Computed values

crystal  space group  system  functional  remark  result  experiment
hexagonal MgCN$_{2}$  P6$_{3}$/mmc  -  r2SCAN  -  lattice parameter along the a axis 3.254 Å; cell length c 9.422 Å; volumetric mass density 2.473 g/cc; average nearest-neighbor distance 1.467 Å; shortest N–neighbor distance in the first coordination shell 1.226 Å; first-shell N bond distance (max.) 1.226 Å  -
orthorhombic Zn$_{3}$CdS$_{4}$  Amm2  -  r2SCAN  -  lattice parameter along the a axis 3.884 Å; length of lattice vector b 7.803 Å; cell length c 11.06 Å; volumetric mass density 4.328 g/cc; average nearest-neighbor distance 2.358 Å; average distance d$_{avg}$ from S to the 4 nearest atoms 2.389 Å  -
orthorhombic B$_{5}$N$_{3}$PAs  Imm2  -  r2SCAN  -  lattice parameter along the a axis 2.864 Å; length of lattice vector b 2.875 Å; cell length c 20.23 Å; volumetric mass density 4.029 g/cc; average nearest-neighbor distance 1.729 Å  -
tetragonal Zn$_{2}$Mg$_{2}$SeTe$_{3}$  P$\bar{4}$m2  -  HSE06  -  lattice parameter along the a axis 4.360 Å; cell length c 12.48 Å; volumetric mass density 4.485 g/cc; average nearest-neighbor distance 2.656 Å  -
orthorhombic CaSrBaF$_{6}$  Imm2  -  r2SCAN  -  lattice parameter along the a axis 4.117 Å; length of lattice vector b 5.858 Å; cell length c 12.23 Å; volumetric mass density 4.267 g/cc; average nearest-neighbor distance 2.438 Å  -
hexagonal Cu$_{2}$Ni$_{3}$Y  P6/mmm  (0001) in-plane biaxial strain of +1.5%  r2SCAN  -  lattice parameter along the a axis 4.982 Å; cell length c 3.884 Å; volumetric mass density 7.799 g/cc; average nearest-neighbor distance 2.493 Å; shortest Ni–neighbor distance in the first coordination shell 2.417 Å; first-shell Ni bond distance (max.) 2.491 Å  -
orthorhombic CuYBaSe$_{3}$  Cmcm  (001) in-plane biaxial strain of -2%  r2SCAN  -  lattice parameter along the a axis 4.085 Å; length of lattice vector b 13.74 Å; cell length c 10.76 Å; volumetric mass density 5.791 g/cc; average nearest-neighbor distance 2.648 Å; shortest Se–neighbor distance in the first coordination shell 2.455 Å  -
orthorhombic PdV$_{5}$  Cmmm  -0.75% [001] uniaxial strain  r2SCAN  -  lattice parameter along the a axis 4.386 Å; length of lattice vector b 12.31 Å; cell length c 2.978 Å; volumetric mass density 7.462 g/cc; average nearest-neighbor distance 2.495 Å; shortest V–neighbor distance in the first coordination shell 2.455 Å  -
cubic PtMgLiSb  F$\bar{4}$3m  -  PBEsol  -  lattice parameter along the a axis 6.459 Å; volumetric mass density 8.579 g/cc; average nearest-neighbor distance 2.797 Å  a = 6.308 Å (filled zincblende type)
Si5C3  R3m  -  r2SCAN  -  lattice parameter along the a axis 3.167 Å; cell length c 34.26 Å; volumetric mass density 2.954 g/cc; average nearest-neighbor distance 1.887 Å  -
tetragonal Zn$_{2}$LiAu$_{3}$  P4/mmm  -  r2SCAN  doubtful: the k-mesh, or the interpolation on it, may be too coarse  lattice parameter along the a axis 3.146 Å; cell length c 9.280 Å  -
tetragonal Al$_{5}$NbTaTi  P4/mmm  -  r2SCAN  -  lattice parameter along the a axis 3.948 Å; cell length c 8.275 Å; volumetric mass density 5.878 g/cc; average nearest-neighbor distance 2.792 Å  -
monoclinic SnHfSi$_{2}$CGe$_{3}$  Cm  -  r2SCAN  -  lattice parameter along the a axis 13.46 Å; length of lattice vector b 3.881 Å; cell length c 6.228 Å; volumetric mass density 6.009 g/cc; average nearest-neighbor distance 2.231 Å; lattice angle β of the conventional cell 97.79 degrees  -
ZrTi3Si4  Cm  +2% uniaxial strain along [100]  r2SCAN  -  lattice parameter along the a axis 7.326 Å; length of lattice vector b 7.224 Å; cell length c 5.090 Å; volumetric mass density 4.588 g/cc; average nearest-neighbor distance 2.493 Å; shortest Zr–neighbor distance in the first coordination shell 2.619 Å  -
tetragonal TiHfN$_{2}$O  I4mm  -  r2SCAN  -  lattice parameter along the a axis 3.882 Å; cell length c 10.40 Å; volumetric mass density 5.726 g/cc; average nearest-neighbor distance 1.926 Å  -
monoclinic ZnCd$_{3}$Te$_{4}$  Pm  -  r2SCAN  -  lattice parameter along the a axis 7.478 Å; length of lattice vector b 4.540 Å; cell length c 7.895 Å; volumetric mass density 5.657 g/cc; average nearest-neighbor distance 2.747 Å; lattice angle β of the conventional cell 90.03 degrees  -